Calculated properties

C₉H₉BrN₂O₄ (P1̄, No. 2) was studied in r2SCAN+rVV10, where its d_NN(H–N) equals 1.02 Å, its d_NN(H–O) equals 1.06 Å, its d_NN(C–H) equals 1.08 Å, its d_NN(C–O) equals 1.23 Å, its d_NN(C–N) equals 1.32 Å and its nearest-neighbour C–C distance equals 1.34 Å. Within r²SCAN, Ag₂ZnGa (Imm2, No. 44) is found to have a d_NN(Ag–Ga) of 2.75 Å and a d_NN(Ag–Zn) of 2.75 Å. Rb₂BaUSe₄ (P2/m, No. 10) was studied in r2SCAN+rVV10, where its d_NN(U–Se) equals 2.80 Å, its d_NN(Ba–Se) equals 3.21 Å and its d_NN(Rb–Se) equals 3.36 Å. Within r2SCAN+rVV10, TlNbOCl₄ (C2, No. 5) is found to have a d_NN(Nb–O) of 1.76 Å, a d_NN(Nb–Cl) of 2.39 Å and a d_NN(Tl–Cl) of 3.19 Å. Within r²SCAN, LaMgAgSn₂ (I4̄m2, No. 119) is found to have a nearest-neighbour Sn–Sn distance of 2.81 Å, a d_NN(Ag–Sn) of 2.83 Å, a d_NN(Mg–Sn) of 2.83 Å and a d_NN(La–Sn) of 3.51 Å. Within r2SCAN+rVV10, KZnBi (P63/mmc) is found to have a d_NN(Zn–Bi) of 2.68 Å and a d_NN(K–Zn) of 3.75 Å. La₄OsPtBr₂ (P2/m, No. 10) was studied in r2SCAN+rVV10, where its d_NN(La–Os) equals 2.80 Å, its d_NN(La–Pt) equals 2.91 Å and its d_NN(La–Br) equals 3.31 Å. Y₁₂Cr₅C₁₅ (P6̄2m, No. 189) was studied in r²SCAN, where its nearest-neighbour C–C distance equals 1.34 Å, its d_NN(Cr–C) equals 1.80 Å and its d_NN(Y–C) equals 2.37 Å. MgGa2Al (Pnma) was studied in r²SCAN, where its nearest-neighbour Ga–Ga distance equals 2.56 Å, its d_NN(Ga–Al) equals 2.60 Å and its d_NN(Mg–Ga) equals 2.87 Å. Within r²SCAN, LaY₂Ni₄Al₂ (C2/m, No. 12) is found to have a d_NN(Ni–Al) of 2.42 Å, a d_NN(La–Ni) of 2.80 Å and a d_NN(Y–Ni) of 2.81 Å. Ag₂PdF₅ (Immm, No. 71) was studied in r²SCAN, where its d_NN(Pd–F) equals 1.96 Å and its d_NN(Ag–F) equals 2.48 Å. Within r²SCAN, Mg₃PdZn (C2/m, No. 12) is found to have a nearest-neighbour Zn–Zn distance of 2.62 Å and a d_NN(Mg–Pd) of 2.66 Å. MgVF₅ (C2/c, No. 15) was studied in r2SCAN+U, where its d_NN(V–F) equals 1.89 Å and its d_NN(Mg–F) equals 1.92 Å. Within r²SCAN, MgCr3Pd12 (P4/mmm) is found to have a d_NN(Cr–Pd) of 2.74 Å, a nearest-neighbour Pd–Pd distance of 2.75 Å and a d_NN(Mg–Pd) of 2.76 Å. Within r2SCAN+U, Fr₂Pu₂O₇ (C2/m, No. 12) is found to have a d_NN(Pu–O) of 1.81 Å and a d_NN(Fr–O) of 3.04 Å. Cs₅Tl₉ (P6̄2m, No. 189) was studied in r²SCAN, where its nearest-neighbour Tl–Tl distance equals 3.11 Å and its d_NN(Cs–Tl) equals 3.94 Å. HfSe (I4₁md, No. 109) was studied in r²SCAN, where its d_NN(Hf–Se) equals 2.71 Å. Within r²SCAN, AuCrSnSe₃ (Cmcm, No. 63) is found to have a d_NN(Au–Se) of 2.46 Å, a d_NN(Cr–Se) of 2.57 Å and a d_NN(Sn–Se) of 2.77 Å. NH₄OsCl₆ (P1̄, No. 2) was studied in r2SCAN+rVV10, where its d_NN(N–H) equals 1.03 Å and its d_NN(Os–Cl) equals 2.29 Å. Tl₃SbS₄ (P1̄, No. 2) was studied in r2SCAN+rVV10, where its d_NN(Sb–S) equals 2.34 Å and its d_NN(Tl–S) equals 3.03 Å. C₁₂H₁₂Cl₃FN₄O₃S (P1, No. 1) was studied in r2SCAN+rVV10, where its d_NN(C–Cl) equals 1.72 Å. Sr2Ni3AgSb4 (P-4m2) was studied in r²SCAN, where its d_NN(Ni–Sb) equals 2.54 Å, its d_NN(Ag–Sb) equals 2.73 Å and its d_NN(Sr–Sb) equals 3.41 Å. Within r²SCAN, Ce₂BiCuS₅ (Pnma, No. 62) is found to have a d_NN(Cu–S) of 2.27 Å, a d_NN(Bi–S) of 2.70 Å and a d_NN(Ce–S) of 2.92 Å. Within r²SCAN, MgNiIn (Fddd, No. 70) is found to have a nearest-neighbour Ni–Ni distance of 2.59 Å, a d_NN(Mg–Ni) of 2.66 Å and a d_NN(Ni–In) of 2.66 Å.